Calculated properties

r²SCAN on r²SCAN+rVV10 geometries predicts that an F atom (bonded to Ga of the surface; F-surface Ga 1.78 Å) of reacted NF3 (split into N2 (with N from the slab, on Ga) and 3 × F (on Ga)) on clean GaN(10-10) surface (1.01 nm⁻² coverage) (remark: other products may be lower) has a net Bader charge of the fluorine atom in the ground state of -0.75 e, a QTAIM charge of F in the presence of the core hole, including the hole's charge of 0.01 e and an adsorbate Bader electron gain in the core-hole state (overstates charge transfer) of 0.27.

r²SCAN gives one F atom captured by the Zr monovacancy in cubic ZrC (Fm-3m, no. 225) (F with 5 Zr and 2 C neighbors, host C shifted to off-lattice positions) a net Bader charge of fluorine of -0.87 e and a F Bader volume of 11.1 Å3.

r²SCAN on r²SCAN+rVV10 geometries gives an F atom (bonded to N; one of 2 alike) of intact adsorbed NF3 on pristine monoclinic HfO2(001) (0.95 nm⁻² coverage) (remark: the surface is metastable, as it has a lower form; at best metastable, as a reacted form is lower) a net Bader charge of the fluorine atom in the ground state of -0.27 e.

r²SCAN on r²SCAN+rVV10 geometries predicts that an F atom (in F5W; bonded to W; F-W 1.90 Å; one of 2 alike) of the adsorbed product of the step O-H* + WF6 → O-WF5* + HF on (0001)-oriented hexagonal La2O3 with a hydroxylated surface carrying 10.0 OH sites per nm² (0.83 nm⁻² coverage) (remark: one of several forms of this termination; the surface is metastable, as it has a lower form; the product may have lower forms) has a net Bader charge of the fluorine atom in the ground state of -0.64 e and a range of initial-state F 1s core-level shifts among like atoms (max − min) of 0.07 eV.